First-principles data

1. amorphous Si2N2O with 1.7 NH2, 3.4 OH and 3.4 NH per nm², surface Si atom (bonded to O and N, and to 2 O of the adsorbate; 1.6 Å below the adsorbate-free surface's top heavy atom) beside reacted RuO4 (turned into H2NO4Ru (with NH2 from the slab, on Si)), coverage 0.85 per nm²: r2SCAN+rVV10 (remark: one small patch, and a learned potential made the glass; the surface is metastable, as it has a lower form; other products may be lower) d_Si-O 1.61 Å, d_Si-N 1.72 Å, minimum substrate–adsorbate bond length d(Si–O) 1.65 Å, d<sub>max</sub>(Si–O_ads) 1.66 Å